Simulation summary

[r2SCAN+rVV10] AuTeO4 in Cmmm: number of 5d electrons per gold atom in filled states = 9.0, normalized first moment of the occupied Au 5d projected density of states about E_F = -3.82 eV, number of 5s electrons per tellurium atom in filled states = 1.0, normalized first moment of the occupied Te 5s projected density of states about E_F = -11.43 eV, number of 5p electrons per tellurium atom in filled states = 1.4, normalized first moment of the occupied Te 5p projected density of states about E_F = -7.34 eV
[DFT (r2SCAN)] Li2YbSnO4 in Imm2: first-neighbor distance r(Li–O) = 2.02 Å, first-neighbor distance r(Sn–O) = 2.03 Å, first-neighbor distance r(Yb–O) = 2.23 Å
[r2SCAN+U] YBiCr2O6 in R3: Y-site V_zz = 8.50 ×10²¹ V/m², asymmetry parameter of the electric field gradient at Y = 0.00, Bi-site V_zz = 6.78 ×10²¹ V/m², asymmetry parameter of the electric field gradient at Bi = 0.00, absolute value of the nuclear quadrupole coupling constant of bismuth = 69.2 MHz, highest Bi NQR frequency = 11.5 MHz
[DFT (r2SCAN)] SrCu3 in P63/mmc: abs. cross section per particle volume (small sphere in water, 400–700 nm) = 28 μm²/μm³, abs. cross section per particle volume (small sphere in water, 700–1350 nm) = 6.0 μm²/μm³
[DFT (r2SCAN)] Ni7Ge2Si in I4/mmm: real relative permittivity (n² − k²) at 633 nm = -9.8, imaginary part of the dielectric function at 633 nm = 18
[r2SCAN+U+rVV10] Cs2Fe2Br7 in Cm: mean Bader effective charge Q_B of Cs = 0.86 e, mean Bader effective charge Q_B of Fe = 1.28 e, mean Bader effective charge Q_B of Br = -0.61 e
[DFT (r2SCAN)] Ca6MgZn2 in Immm: ρ × λ (worst axis) = 24.3 ×10⁻¹⁶ Ω m²
[DFT (r2SCAN)] InGeSbO6 in P42nm: bandgap pressure coefficient α_P = 51.7 meV/GPa, theoretical V(dE_g/dV) = -10.8 eV, theoretical volume deformation potential of the minimum direct band gap = -10.8 eV, bulk modulus B = 209 GPa
[DFT (r2SCAN)] Ba3Bi2WO9 in P-3c1: electron effective mass for density of states calculations = 2.4 m_0, effective density of states at the conduction band edge at room temperature = 9.3e+19 cm^-3, gap to the next-higher conduction band = 0.00 eV, effective mass of holes = 0.43 m_0, valence-band density-of-states effective mass = 0.47 m_0, N_V (300 K) = 8.1e+18 cm^-3
[r2SCAN+rVV10] Rb2ZrSe3 in Cmcm: E_form = -1.6 eV/atom
[r2SCAN shifted to the HSE06 gap] In2AlCrSe6 in C2/c: n_∞ = 2.96, ε_∞ = 8.77, index of refraction n for 589 nm light = 3.41, long-wavelength birefringence = 0.122, birefringence at a wavelength of 589 nm = 0.466, optical absorption edge at 1 μm⁻¹ (direct transitions only) = 1.55 eV
[DFT (r2SCAN)] ZrPdZn2 in Cmcm: spectral width of the indefinite-permittivity range = 0.00 eV, avg. Im ε_inter for λ from 800 to 2500 nm = 39
[r2SCAN+rVV10] CoInSn2Te in P4/mmm: normalized first moment of the occupied Te 5p projected density of states about E_F = -2.25 eV
[r2SCAN+rVV10] Ag2BiGeTe4 in I-42m: Drude plasma energy ħΩ_p = 2.50 eV, RMS Fermi velocity = 5.23 ×10⁵ m/s, λ × ρ_0 = 42.4 ×10⁻¹⁶ Ω m², ħω_p,min = 0.77 eV, maximum plasma energy ħω_p = 3.02 eV, resistivity–mean free path product along the best axis = 29.3 ×10⁻¹⁶ Ω m²
[DFT (r2SCAN)] Mg14MnVO16 in Pmmm: Néel temperature T_N = 96 K, T_ord (mean field) = 244 K, asymptotic Curie temperature = -222 K, width of the magnon spectrum = 47 meV, largest spin-wave velocity = 16 km/s
[DFT (r2SCAN)] Zr2TaZn in P4/mmm: reflection dip wavelength λ_dip = 620 nm, R at the reflectance dip = 47 %